DFT results

Formula, Space group, Theory, Electron effective mass [m_0]
potassium sodium thallium chloride (KNa₂TlCl₄), No. 10, DFT-PBEsol, 0.76
thallium zinc rhodium iodide (TlZnRhI₆), No. 149, DFT-PBEsol, 0.64